DFT results

At the DFT-PBEsol level, Li₂PbWO₆ in #83 (in the unit cell of Li₂TiWO₆) (remark: doubtful) shows a reciprocal of the direction-averaged inverse hole effective mass of 1.333 m_e. According to PBE+SOC, Cs₂Pb₂Cl₃Br₃ in #115 has a reciprocal of the direction-averaged inverse hole effective mass of 0.109 m_e. At the PBEsol+D3(BJ) level, MgZn6O7 in R3m (+2% biaxial strain in the (0001) plane) shows a reciprocal of the direction-averaged inverse hole effective mass of 0.550 m_e. According to revPBE+D3, NaInO2 in R-3m (remark: doubtful) has a reciprocal of the direction-averaged inverse hole effective mass of 1.642 m_e. According to mBJ, Y₃Si₆N₁₁ in #100 (+2% axial strain in the [001] direction) has a reciprocal of the direction-averaged inverse hole effective mass of 1.691 m_e. According to DFT (LDA), SiCN₂H₅BrCl₂ in #25 (at a pressure of 1.5 GPa) has a reciprocal of the direction-averaged inverse hole effective mass of 0.171 m_e. According to DFT-PBEsol, Pb₂BiTaO₆ in #38 (under +1.12% shear between [001] and [100]) has a reciprocal of the direction-averaged inverse hole effective mass of 0.595 m_e, a ΔE vs. the undeformed cell of -0.048 meV atom⁻¹ and a shear stress component of -0.078 GPa. According to DFT-PBEsol, LaLuAl₂O₆ in #121 (biaxial ε_∥ = +2%, (001) plane) (remark: doubtful) has a reciprocal of the direction-averaged inverse hole effective mass of 1.247 m_e.